Computed values

[PET-OMAD-S (machine-learned potential)] HfS2, 2D slab: min. optical phonon freq. at Γ (imag. as negative) = 137.2 cm⁻¹
[GFN1-xTB (tight binding)] In2GaAl2P5 in R3m: elastic stiffness coefficient c44 = 27.39 GPa, ν_VRH = 0.303, Vickers hardness HV from an empirical formula = 4.770 GPa, polycrystalline longitudinal sound velocity = 5.556 km/s, S-wave velocity of the polycrystalline material = 2.956 km/s, Debye temperature from elastic wave velocities = 344.1 K
[revPBE] NaYBi6 in P4/mmm, -3% biaxial strain in the (001) plane (remark: doubtful): ΔE vs. the undeformed cell = 1.939 meV per atom
[r2SCAN+D3(BJ)] Sn3S2Se4 in P-3m1, P-3m1 order with 33% unlike pairs: V/N = 25.2 A^3/atom